Computed values

crystal	symmetry	case	functional	remark	result
Hf4AlC2Se	P-6m2	neutral Al vacancy, 32-atom cell	MS-PBEl	-	D(E) averaged from about 0.4 eV below to about 0.4 eV above EF 0.303 states/eV per atom
Pt7Ag6	R-3m	-	DFT-r2SCAN	doubtful	D(E) averaged from about 0.4 eV below to about 0.4 eV above EF 0.445 states/eV per atom
4Hb-TaSe₂	No. 194	-	HSE06+D3(BJ)	-	D(E) averaged from about 0.4 eV below to about 0.4 eV above EF 0.436 states/eV per atom
Ga2 Ni1 Rh4 Y1	No. 123	V_Ga (q = 0) center (8-fold site), 32-atom cell	DFT-PBEsol	-	D(E) averaged from about 0.4 eV below to about 0.4 eV above EF 0.805 states/eV per atom; electron spin polarization in an energy window around EF -21.49 %; net magnetic moment of the simulation cell (spin only) 6.355 Bohr magnetons; maximum atom-resolved spin moment 0.734 Bohr magnetons
C8 Hf4 Mo1 N8 Zr11	No. 42	-	rVV10	-	D(E) averaged from about 0.4 eV below to about 0.4 eV above EF 0.268 states/eV per atom
Ge2 P2 Sr1	No. 166	Si_P center, 1 in 14	rev-vdW-DF2	-	D(E) averaged from about 0.4 eV below to about 0.4 eV above EF 0.113 states/eV per atom
P3 S1 Zr4	No. 166	V_P (q = 0) center (site 2 of 2), 32-atom cell	DFT-HSE06	-	D(E) averaged from about 0.4 eV below to about 0.4 eV above EF 0.424 states/eV per atom
La1 Si4 Y3	No. 8	-	optB88-vdW	-	D(E) averaged from about 0.4 eV below to about 0.4 eV above EF 0.626 states/eV per atom
Nb6 Pd1 Pt3 Ta6	No. 146	-	mBEEF	-	D(E) averaged from about 0.4 eV below to about 0.4 eV above EF 0.996 states/eV per atom
C4 Ga4 Mn2 Mo1 Ta5	No. 8	far pair	DFT-r2SCAN	-	D(E) averaged from about 0.4 eV below to about 0.4 eV above EF 0.352 states/eV per atom; electron spin polarization in an energy window around EF -20.57 %; net magnetic moment of the simulation cell (spin only) 10.62 Bohr magnetons; maximum atom-resolved spin moment 2.985 Bohr magnetons
C2 Hf3 N3 Ti2	No. 166	-	r2SCAN+rVV10	-	D(E) averaged from about 0.4 eV below to about 0.4 eV above EF 0.287 states/eV per atom
Ni3 Y1 Zn2	No. 65	La_Y center, 1 in 6	HSE12s	-	D(E) averaged from about 0.4 eV below to about 0.4 eV above EF 0.427 states/eV per atom
La1 O4 Sc2	No. 141	Lu_Sc center, 1 in 8	optB88-vdW	-	D(E) averaged from about 0.4 eV below to about 0.4 eV above EF 0.409 states/eV per atom
N3 Nb2 V1	No. 155	-	vdW-DF-cx	-	D(E) averaged from about 0.4 eV below to about 0.4 eV above EF 0.193 states/eV per atom
Ca4 N1 Pd2	No. 139	P_N center, 1 in 5	optB88-vdW	-	D(E) averaged from about 0.4 eV below to about 0.4 eV above EF 0.446 states/eV per atom
As6 Ca4 Cu8 Ge1 Si1	No. 121	-	DFT-PBEsol	-	D(E) averaged from about 0.4 eV below to about 0.4 eV above EF 0.273 states/eV per atom; largest normal-mode wavenumber at the simulation cell's Brillouin-zone center 274.8 cm-1; alloy formation enthalpy from the P-4m2 parent compounds Ca₂Cu₄GeAs₃ and Ca₂Cu₄SiAs₃ -0.939 meV/atom
Nb1 Se6 Te2 W3	No. 6	-	optB88-vdW	-	D(E) averaged from about 0.4 eV below to about 0.4 eV above EF 0.312 states/eV per atom
Mo4 Ta1 W5	No. 123	V_W (q = 0) center (site 2 of 3), 40-atom cell	DFT-r2SCAN	-	D(E) averaged from about 0.4 eV below to about 0.4 eV above EF 0.522 states/eV per atom
cubic Sc₃In	-	Sn_In center, 1 in 8	TPSS	-	D(E) averaged from about 0.4 eV below to about 0.4 eV above EF 1.435 states/eV per atom
As1 Hf1 P1 Ti1	No. 186	V_As (q = 0) center, 32-atom cell	DFT-r2SCAN	-	D(E) averaged from about 0.4 eV below to about 0.4 eV above EF 0.422 states/eV per atom
GaSiTe4	I-4	-	DFT-PBEsol	-	D(E) averaged from about 0.4 eV below to about 0.4 eV above EF 0.535 states/eV per atom
In1 N3 Sc4	No. 194	vanadium substitutional on Sc (3-fold site), 1 in 24	r2SCAN+rVV10	-	D(E) averaged from about 0.4 eV below to about 0.4 eV above EF 0.271 states/eV per atom
Fe1 Ni7	No. 139	V_Ni (q = 0) center (next to 12 Ni), 32-atom cell	DFT-PBEsol	-	D(E) averaged from about 0.4 eV below to about 0.4 eV above EF 1.149 states/eV per atom; net magnetic moment of the simulation cell (spin only) 28.18 Bohr magnetons; maximum atom-resolved spin moment 2.829 Bohr magnetons
Al3 Cu4 Zn1	No. 51	Sn_Al center (site 1 of 3), 1 in 12	HSE03	-	D(E) averaged from about 0.4 eV below to about 0.4 eV above EF 0.190 states/eV per atom
Al1 Co1 Fe1 Ni1	No. 216	Ru_Co center, 1 in 8	DFT-r2SCAN	-	D(E) averaged from about 0.4 eV below to about 0.4 eV above EF 0.595 states/eV per atom; electron spin polarization in an energy window around EF -51.94 %; maximum atom-resolved spin moment 3.187 Bohr magnetons
Ge2 Lu2 Mg1	No. 127	Si_Ge center, 1 in 12	DFT-HSE06	-	D(E) averaged from about 0.4 eV below to about 0.4 eV above EF 0.208 states/eV per atom
Z-phase NbCrN	-	Pb_Nb center, 1 in 8	HSE12s	-	D(E) averaged from about 0.4 eV below to about 0.4 eV above EF 0.292 states/eV per atom
Al1 Nb2 Ru2	No. 12	-	DFT-r2SCAN	-	D(E) averaged from about 0.4 eV below to about 0.4 eV above EF 0.756 states/eV per atom
Nb2C	P-3m1	Pb substituting for Nb, 1 in 18	DFT-PBEsol	-	D(E) averaged from about 0.4 eV below to about 0.4 eV above EF 0.460 states/eV per atom
Co3CSn	R-3m	-	DFT-r2SCAN	-	D(E) averaged from about 0.4 eV below to about 0.4 eV above EF 0.472 states/eV per atom; electron spin polarization in an energy window around EF -34.84 %; maximum atom-resolved spin moment 0.995 Bohr magnetons
Ca1 Sn10 Sr5	No. 38	-	HISS	-	D(E) averaged from about 0.4 eV below to about 0.4 eV above EF 0.330 states/eV per atom; alloy formation enthalpy from the Cmcm parent compounds Sr₃Sn₅ and Ca₃Sn₅ 0.060 meV/atom
TiCoAs	Pnma	-	DFT-PBEsol	-	D(E) averaged from about 0.4 eV below to about 0.4 eV above EF 0.566 states/eV per atom